Ti4YN5 in P1, No. 1 by r²SCAN → formation energy from the elements -1.86 eV atom⁻¹
VMg5O6 in C2/m, No. 12 by r²SCAN+U → crystal density 3.93 g/cc, decomposition energy ΔEd (compound minus competing phases) 10 meV per atom
Th2C2Sb in C2/c, No. 15, (31-1) slab by r²SCAN → surface energy γ 0.76 J/m2
BiCu3O6 in Cmmm by r²SCAN → magnetic moment per atom 0.40 Bohr magnetons per atom
CaCuSeF in P4/nmm by r²SCAN → rigidity modulus 34 GPa, Young's modulus of elasticity 89 GPa
OsCr2C in R-3m, No. 166, spin polarisation off by r²SCAN → mean atomic volume 10.7 Å³ per atom
K3BSe3 in P2_1/m, No. 11 by r²SCAN+rVV10 → rigidity modulus 7 GPa, Young's modulus of elasticity 18 GPa
MoGeBi in P-4m2 by r²SCAN+rVV10 → crystal density 9.81 g/cc, decomposition energy ΔEd (compound minus competing phases) 73 meV per atom, cohesion energy 4.25 eV atom⁻¹, total density of states (TDOS) at EF 0.37 per eV per atom
Sc3YO6 in R3, No. 146 by r²SCAN → magnetic moment per atom 0.00 Bohr magnetons per atom
Ag2HfTiO5 in P-1 by r²SCAN → crystal density 6.90 g/cc, decomposition energy ΔEd (compound minus competing phases) 71 meV per atom, cohesion energy 5.80 eV atom⁻¹
Mo2AgAsS3 in Pm, No. 6 by r²SCAN+rVV10 → formation energy from the elements -0.60 eV atom⁻¹
CoPd5Si2 in P-4 by r²SCAN+DMFT at 600 K with a fixed double counting → spectral weight on magnetic ions normalised to the total at the poorer edge of the DMFT energy gap, assigned 0 if there is no gap or a broad band sets it 0.00 %